formula	system	theory	remark	result
a-SiO$_2$ with an OH site density of 4.1 sites/nm²	reaction O-H* + HfCl4 → O-HfCl3* + HCl at a full inhibitor layer of tris(dimethylamino)(methyl)silane (bound by SiMe(NMe2)3 + H* → SiC5H15N2* + C2H7N; 1.4 per nm²), less one molecule per cell,, A = 1.45 nm², P = 10 Pa	transition-state theory on rev-vdW-DF2//r2SCAN+rVV10	not checked against measurements; one patch of a glass that a learned potential made; the slab has a lower form; with estimated vibrations	base-10 logarithm of the per-site net rate in s⁻¹ at 150 °C, assuming no competing reactions 4.2; base-10 logarithm of the per-site net rate in s⁻¹ at 250 °C, assuming no competing reactions 4.1; base-10 logarithm of the per-site net rate in s⁻¹ at 350 °C, assuming no competing reactions 3.8
amorphous Si$_3$N$_4$ with 4.3×10¹⁴ cm⁻² NH$_2$ and 4.3×10¹⁴ cm⁻² NH	reaction [C2H3O2]* + Ru(EtCp)(NC4H4) → EtCp* + [C2H3O2]Ru(NC4H4) (Ru(EtCp)(NC4H4) = (ethylcyclopentadienyl)(pyrrolyl)ruthenium) at a full inhibitor layer of acetic acid (bound by AcOH + NH2* → C2H3O2* + NH3; 4.3 per nm²), A = 1.16 nm², P = 10 Pa	transition-state theory on rev-vdW-DF2//r2SCAN+rVV10	not checked against measurements; from a constrained structure, not a true saddle; its edge-sharing tetrahedra may be unusually reactive; one patch of a glass that a learned potential made; the final products' energy is unknown; the slab has a lower form; with estimated vibrations	base-10 logarithm of the per-site net rate in s⁻¹ at 150 °C, assuming no competing reactions -58.5; base-10 logarithm of the per-site net rate in s⁻¹ at 250 °C, assuming no competing reactions -47.6; base-10 logarithm of the per-site net rate in s⁻¹ at 350 °C, assuming no competing reactions -40.3
a-Al$_2$O$_3$ with an OH site density of 7.2 sites/nm²	reaction O-H* + MoOF4 → O-MoOF3* + HF at a full inhibitor layer of (dimethylamino)trimethylsilane (bound by SiMe3(NMe2) + H* → SiC3H9* + C2H7N; 2.7 per nm²), A = 1.11 nm², P = 10 Pa	transition-state theory on optB88-vdW//r2SCAN+rVV10	not checked against measurements; one patch of a glass that a learned potential made; the slab has a lower form; with estimated vibrations	base-10 logarithm of the per-site net rate in s⁻¹ at 250 °C, assuming no competing reactions -1.8; base-10 logarithm of the per-site net rate in s⁻¹ at 400 °C, assuming no competing reactions -1.4; base-10 logarithm of the per-site net rate in s⁻¹ at 550 °C, assuming no competing reactions -1.1